Calculated properties

Within GGA-PBEsol, NbHf6N8 (space group Fm-3m) is found to have an atomic volume of 11.8 Å^3/atom.
In experiments on AlNdO3 (perovskite, R-3c), the formation enthalpy is -1794.1 kJ/mol (298 K). Within r²SCAN, AlNdO3 (space group Imma) is found to have an E_form of -3.60 eV/atom.
The (10-13) surface plane of MoBeN2 (space group P63mc) was studied in r²SCAN (remark: may be polar), where its surface energy per unit area equals 2.78 J/m^2.
Within GGA-PBEsol, the (001) surface plane of GaNi2Si (space group P21/m) (no spin) is found to have a work function Φ of 4.22 eV.
Ca16NaCs15I16Br32 (space group Cm) (no spin) was studied in r2SCAN0, where its atomic volume equals 39.4 Å^3/atom.
Within HSE06+D3, CaHg2Cd2O4(OH)Cl (space group R-3m) is found to have a computed minimum direct band gap of 2.56 eV, a bandgap calculated with spin–orbit coupling (SOC) of 2.55 eV, a density of 6.78 g/cc and a decomposition energy (negative if stable) of 30 meV per atom.
Within HSE06, as a correction to r2SCAN+rVV10, the (101) surface plane of BaK7SbTe3 (space group Immm) is found to have a HSE06 ionisation potential (IP) of 2.71 eV and a HSE06 electron affinity of 1.10 eV.
Al2VO4 (space group P4122) was studied in r2SCAN+U, where its bulk modulus B equals 218 GPa.
The (110) surface plane of Ni4ScSi (space group Cmmm) (no spin) was studied in GGA-PBEsol, where its surface energy per unit area equals 2.16 J/m^2.
The (102) surface plane of Al2ZnSiAs4 (space group I-42m) (slab: large) was studied in the study of adsorption in HSE06 (starting from r2SCAN's structures), where its H adsorption energy (HSE06) equals -0.21 eV.
Pb2ZrTiO8 (space group P2/c) was studied in DD-RSH-CAM with spin-orbit coupling, where its computed band gap equals 3.95 eV.
NdLi3As2 (space group P-3m1) was studied in HSE (remark: 4f levels left out), where its computed band gap equals 0.52 eV.
Within RPBE, the (110) surface plane of Heusler MnPd2Sb is found to have an Ead of H using RPBE of -0.23 eV, an Ead of S using RPBE of -1.19 eV and a RPBE adsorption energy of H relative to that of S of 0.96 eV.
Within r2SCAN+rVV10, Ta2Te3S (space group P-3m1) (remark: the magnetic order is undecided) is found to have a net magnetic moment μ of 0.25 μB/atom.
Within r²SCAN, Au4BaK2 (space group Immm) is found to have an E_form of -0.51 eV/atom.
Within HSE06, as a correction to r2SCAN+rVV10, the (001) surface plane of Al2CsSbTe2 (space group P42/mmc) is found to have a HSE06 ionisation potential (IP) of 1.96 eV and an electron affinity χ of the lowest-energy surface calculated with HSE06 of 0.28 eV.
Within r²SCAN, MgSc8S14H6Se2 (space group C2) is found to have a net magnetic moment μ of 0.00 μB/atom.
Within r2SCAN+D4, Ac2FrSbTe2 (space group P63/mmc) is found to have a net magnetic moment μ of 0.00 μB/atom.
Within r2SCAN+rVV10, Bi7Na3K3Te14 (space group R-3) is found to have a net magnetic moment μ of 0.00 μB/atom.
Ga2Sr3O6 (space group I4/mmm) was studied in r2SCAN+rVV10, where its shear modulus equals 63 GPa and its Young's modulus E equals 163 GPa.
Within r²SCAN, Ti5CuTe10 (space group Cm) is found to have an atomic volume of 27.4 Å^3/atom.
Within r²SCAN, the (211) surface plane of eta-Cr3Ti3O (no spin) is found to have a surface energy per unit area of 2.86 J/m^2.
BeMgTe2 (space group Pmc21) was studied in r2SCAN+rVV10, where its net magnetic moment μ equals 0.00 μB/atom.
Within r²SCAN, Cd14AuScZr2Ti14O48 (space group R3) is found to have a density of 5.96 g/cc and an E_coh of 5.54 eV/atom.